Calculated properties

Ba3SrAg4Se6 (Cm), (100) in-plane biaxial strain of -1.5% by HSE06 → longest Sr bond length in the first coordination shell 3.195 Å, strain perpendicular to the (100) plane 1.331 %
SrIn2O4 (Pnma), -0.8% biaxial strain in the (001) plane by r2SCAN → longest Sr bond length in the first coordination shell 2.736 Å, strain perpendicular to the (001) plane 0.593 %
SrMg3SnN4 (Cm), (001) in-plane biaxial strain of +2.25% by HSE06 → longest Sr bond length in the first coordination shell 2.747 Å, strain perpendicular to the (001) plane -2.359 %
SrRu2S4O2 (C2), (001) in-plane biaxial strain of -1% by r2SCAN → longest Sr bond length in the first coordination shell 2.487 Å, strain perpendicular to the (001) plane 1.242 %
SrHfO3 (Cmcm), +3% biaxial strain in the (001) plane by r2SCAN → longest Sr bond length in the first coordination shell 2.755 Å, strain perpendicular to the (001) plane -1.422 %
BaSr2NiO4 (C2/c), pressure: 2.5 GPa by HSE06 → longest Sr bond length in the first coordination shell 2.720 Å, volume strain εV -2.843 %